PBEsol gives CrBaS2 (P4/nmm, No. 129) (spins parallel) a net magnetic moment of 1.0 μB per atom. PBEsol predicts that IrCr5 (P4/mmm, No. 123) (-2% biaxial strain in the (100) plane) has a net magnetic moment of 0.0 μB per atom. PBEsol gives MnZnSi (P4/nmm, No. 129) (remark: not the ground state) a net magnetic moment of 0.5 μB per atom. r²SCAN+D3(BJ) gives ErSeI (Pmmn) (remark: not the ground state) a net magnetic moment of 1.0 μB per atom. PBEsol gives Ni9Co2As (P4/mmm, No. 123) (-2.4% biaxial strain in the (001) plane) a net magnetic moment of 0.6 μB per atom. HSE06+D3(BJ) gives VO2 (Fmm2, No. 42) (on the lattice of TaO2) a net magnetic moment of 0.3 μB per atom. LDA gives Pd3Fe2 (Cmcm, No. 63) (spins up-up-down-down) a net magnetic moment of 0.0 μB per atom. PBEsol gives GaFe2C (P-6m2, No. 187) (-3% biaxial strain in the (10-10) plane, other dimensions held) a net magnetic moment of 0.0 μB per atom.